compound  space group  system  theory  remark  result
defect chalcopyrite zinc indium telluride  -  -  r2SCAN and r2SCAN+rVV10  -  highest linear electro-optical (Pockels) coefficient 6.22 pm/V; max. electro-optic FOM (n³r) 161 pm/V; maximum electro-optic figure of merit n³r/ε (ε along the field) 13.8 pm/V
orthorhombic thallium pentaphosphide (TlP5)  Pmc2_1  -  HSE06 hybrid DFT  -  optical permittivity ε_opt 9.44; index of refraction (n) 3.07; Δn 0.275; normal-incidence reflectivity from ε_∞ 0.259; electronic part of the polarisability (α_el) 25.1 Å³ per formula unit
triclinic Zr2ON2  P1  -  HSE06 hybrid DFT  -  optical permittivity ε_opt 6.46; index of refraction (n) 2.54; Δn 0.041; normal-incidence reflectivity from ε_∞ 0.189; electronic part of the polarisability (α_el) 10.1 Å³ per formula unit
monoclinic La4N2Te2S  C2/m  -  r2SCAN + spin-orbit coupling  The undoped crystal's own electrons and holes change the coefficient by 10 μV/K or more up to 10¹⁹ per cm³ at 900 K, and the second set's often at heavier doping and lower temperature too. Those values hang on the gap, and on giving electrons and holes the same relaxation time. r2SCAN usually makes a gap too narrow. HSE06 gives these bands a gap of 1.10 eV  relaxation-time-normalized electrical conductivity of the undoped crystal along its most conductive axis at 600 K 0.0042 ×10¹⁸ per Ω m s; relaxation-time-normalized electrical conductivity of the undoped crystal along its most conductive axis at 900 K 0.10 ×10¹⁸ per Ω m s; undoped σ/τ along the second-best conducting axis at 600 K 0.0038 ×10¹⁸ per Ω m s; undoped σ/τ along the second-best conducting axis at 900 K 0.072 ×10¹⁸ per Ω m s; undoped σ/τ along the least conducting axis at 600 K 0.0023 ×10¹⁸ per Ω m s; undoped σ/τ along the least conducting axis at 900 K 0.043 ×10¹⁸ per Ω m s
tetragonal Ag2Cu2TiS4  I-42m  -  r2SCAN + spin-orbit coupling  -  undoped Seebeck coefficient at 900 K 193 μV/K
Ba4Mn3TiO12  R-3m  -  r2SCAN+U  -  root mean square atomic displacement (Ba, ∥ c, 298 K) 0.083 angstrom; square root of the mean-square displacement (MSD) of Ba along an axis normal to c at 298 K 0.072 angstrom; root mean square atomic displacement (Mn, ∥ c, 298 K) 0.054 angstrom; square root of the mean-square displacement (MSD) of Mn along an axis normal to c at 298 K 0.057 angstrom; root mean square atomic displacement (Ti, ∥ c, 298 K) 0.066 angstrom; square root of the mean-square displacement (MSD) of Ti along an axis normal to c at 298 K 0.065 angstrom
trigonal Li3PrBi2  P-3m1  p-type carriers  r2SCAN + spin-orbit coupling  The undoped crystal's own electrons and holes change the coefficient by 10 μV/K or more up to 10²⁰ per cm³ at 300 K, up to 10²⁰ at 600 K and up to 10²⁰ at 900 K, and the second set's often at heavier doping and lower temperature too. Those values, of which some even have their sign reversed, hang on the overlap, and on giving electrons and holes the same relaxation time. r2SCAN can close a real gap. In the DFT code and without spin-orbit coupling, HSE06 gives these bands no gap  Seebeck coefficient S at T = 300 K and doping concentration 1e+18 cm⁻³ -13 μV/K; Seebeck coefficient S at T = 300 K and doping concentration 1e+19 cm⁻³ -12 μV/K; Seebeck coefficient S at T = 300 K and doping concentration 1e+20 cm⁻³ -8 μV/K; Seebeck coefficient S at T = 300 K and doping concentration 1e+21 cm⁻³ 17 μV/K
monoclinic lithium vanadium diphosphate (LiVP2O7)  P2_1  -  r2SCAN+U and HSE06  signs depend on the cell's orientation  piezoelectric modulus e14 0.03 C m⁻²; piezoelectric modulus e16 0.08 C m⁻²; piezoelectric modulus e21 0.24 C m⁻²; piezoelectric modulus e22 0.20 C m⁻²; piezoelectric modulus e23 0.31 C m⁻²; piezoelectric modulus e25 0.02 C m⁻²
orthorhombic MgAlBO4  Pnma  p-type carriers  HSE06 + spin-orbit coupling  -  Seebeck coefficient S at T = 600 K and doping concentration 1e+18 cm⁻³ 791 μV/K; Seebeck coefficient S at T = 600 K and doping concentration 1e+19 cm⁻³ 593 μV/K; Seebeck coefficient S at T = 600 K and doping concentration 1e+20 cm⁻³ 395 μV/K; Seebeck coefficient S at T = 600 K and doping concentration 1e+21 cm⁻³ 200 μV/K
trigonal CsV(SO4)2  P-3  -  HSE06 hybrid DFT  -  optical permittivity ε_opt 2.63; index of refraction (n) 1.62; Δn 0.041; normal-incidence reflectivity from ε_∞ 0.056; electronic part of the polarisability (α_el) 15.4 Å³ per formula unit
Na3Gd(BO3)2  P21/c  -  r2SCAN meta-GGA  -  rms vibrational amplitude of sodium along a single axis at T = 0 K 0.067 angstrom; rms vibrational amplitude of gadolinium along a single axis at T = 0 K 0.032 angstrom; rms vibrational amplitude of boron along a single axis at T = 0 K 0.054 angstrom; rms vibrational amplitude of oxygen along a single axis at T = 0 K 0.063 angstrom
Ba2SiTe4  P21/m  -  r2SCAN and r2SCAN+rVV10  -  optical permittivity ε_opt 6.48; index of refraction (n) 2.54; Δn 0.094; normal-incidence reflectivity from ε_∞ 0.190; electronic part of the polarisability (α_el) 40.0 Å³ per formula unit; maximum polar-mode LO frequency ω_LO 370 cm^-1